DFT results

1:2 ordered perovskite Ba<sub>3</sub>CaTa<sub>2</sub>O<sub>9</sub>, electron transport
functional: HSE06+SOC
peak thermoelectric power factor per relaxation time at 300 K: 15 ×10¹⁰ W/(m K² s)
peak thermoelectric power factor per relaxation time at 600 K: 43 ×10¹⁰ W/(m K² s)
peak thermoelectric power factor per relaxation time at 900 K: 67 ×10¹⁰ W/(m K² s)

CaMn<sub>2</sub>PN (space group Cmcm, #63)
functional: r2SCAN and HSE06
static ε<sub>r</sub>: 17

CsNaTiO<sub>3</sub> (space group Cmcm, #63)
functional: DFT (r2SCAN)
formation energy from the elements: -2.6 eV/atom

CaMgO<sub>2</sub> (space group Pmmn, #59)
functional: DFT (r2SCAN)
formation energy from the elements: -3.0 eV/atom